## KAl(CN2)2 (space group I-42d)
HSE results
computed bandgap energy: 6.23 eV

## CsZr3CoP2Se2 (space group P3m1), no spin
r²SCAN results
enthalpy of formation: -1.43 eV atom⁻¹

## Ca₄GeTeSeS₃ (space group P4/nmm, tetragonal)
r2SCAN+rVV10 results
enthalpy of formation: -1.93 eV atom⁻¹

## RuO2 (space group Pnma), (001) surface
r2SCAN+rVV10 results
specific surface energy: 1.13 J m-2

## Ti₁₅WO₃₂ (space group Fmmm, orthorhombic), without spin polarization
r2SCANh results
calculated density: 4.72 g/cm3

## ThPt₅Si (space group P4/mmm, tetragonal)
r²SCAN results
bulk modulus B: 201 GPa

## NaMgAlP₂ (space group P2₁/c, monoclinic)
the study of doping limits (r2SCAN, against HSE06's band edges) results
E_pin(p-type) − E_VBM: 0.64 eV
n-type doping limit (E_CBM − EF): 0.39 eV
doping limit (lesser of n-type and p-type): 0.39 eV

## Zr₂Cu₂Ga₃ (space group Cmcm, orthorhombic)
r²SCAN results
enthalpy of formation: -0.51 eV atom⁻¹

## Nb₂Se (space group C2/m, monoclinic)
r²SCAN results
modulus of rigidity (G): 50 GPa
Young's modulus: 130 GPa

## TiVMoN₃ (space group R3, rhombohedral)
GGA-PBEsol results
mean atomic volume: 9.2 Å³ per atom

## AlW₃N₆ (space group P6₃/mcm, hexagonal), (11-23) surface
r²SCAN results
specific surface energy: 1.17 J m-2

## Hf₂ZrTa₄N₈ (space group P2/m, monoclinic)
GGA-PBEsol results
computed bandgap energy: 0.00 eV

## Ni₆B₅ (space group C2/c, monoclinic), (001) surface
the study of adsorption in HSE06+D4 (starting from r2SCAN's structures) results
adsorption energy of hydrogen from HSE06 with the D4 dispersion correction: -0.58 eV
CO adsorption energy (HSE06+D4): -1.64 eV
hydrogen adsorption energy minus CO adsorption energy from HSE06 with the D4 dispersion correction: 1.05 eV

## Sc₂NiGe₆ (space group Cmce, orthorhombic)
BEEF-vdW results
computed bandgap energy: 0.00 eV

## Mn₇O₈ (space group Fm-3m, cubic), (210) surface
r2SCAN+U results
specific surface energy: 1.11 J m-2

## CdZn(NH₂)F₃ (space group Pmn2₁, orthorhombic)
HSE results
computed Eg^dir: 4.61 eV
computed electronic band gap Eg with SOC included: 4.45 eV
calculated density: 3.94 g/cm3
formation energy ΔEcp relative to the most competing phases: 32 meV per atom

## Na₂Ca₁₁Mg₂₁Ga₂O₃₆ (space group P3m1, trigonal)
PBE0 results
enthalpy of formation: -2.69 eV atom⁻¹

## SrZnMn(PO₄)₂ (space group P-1, triclinic)
r2SCAN+U results
magnetic moment: 0.00 μ_B/atom

## CuNbO₃ (space group R3c, rhombohedral), (10-11) surface
r²SCAN results
remark: may be polar
specific surface energy: 1.07 J m-2

## Ta₃Ni₂Si (space group Fd-3m, cubic)
r²SCAN results
calculated density: 13.32 g/cm3
formation energy ΔEcp relative to the most competing phases: 84 meV per atom
E_coh: 6.73 eV atom⁻¹
DOS(EF): 0.66 per eV per atom

## Cu₂HfI₆ (space group P-3, trigonal)
r2SCAN+D4 results
mean atomic volume: 34.7 Å³ per atom

## CuO₂ (space group Pbca, orthorhombic)
HSE results
largest atomic magnetic moment: 0.71 μ_B
net magnetization: 0.00 T
FM stabilisation energy against the most favourable competing order: -26 meV per magnetic atom

## Pb2Al2O5 (space group Pbam)
r²SCAN results
magnetic moment: 0.00 μ_B/atom

## Mg₄SbTe₂I (space group I-42m, tetragonal)
r2SCAN+rVV10 results
enthalpy of formation: -0.82 eV atom⁻¹